DFT results

Zr3NbMg2C2 (P3m1) by DFT (LDA) (remark: doubtful: it includes the strain energy of another functional's geometry) → formation energy from the elements -0.45 eV per atom
Zn9Te2SeC9 (P-62m, #189) by SCAN+rVV10 (remark: doubtful: it includes the strain energy of another functional's geometry) → formation energy from the elements 0.79 eV per atom
AlSe2 (P1, #1) by r2SCAN+rVV10 (remark: doubtful: it includes the strain energy of another functional's geometry) → formation energy from the elements -0.73 eV per atom
La2Er2In2O (I4/mmm, #139) by DFT (r2SCAN) → formation energy from the elements -1.53 eV per atom
Cu3AlGa2Te6 (Cm, #8), Cm-type order, 33% pairs of dissimilar atoms by PET-MAD-S 1.6 (machine-learned potential) → formation energy from the elements -0.31 eV per atom
NiAg2Cu3Sn6 (P3m1, #156) by PET-OMat-S (machine-learned potential) → formation energy from the elements -0.04 eV per atom
Pd7Cu2 (C2/m) by hybrid DFT (HSE06) → formation energy from the elements -0.11 eV per atom
Nb4Cu3Rh (Pmmm) by DFT (PBEsol) → formation energy from the elements -0.07 eV per atom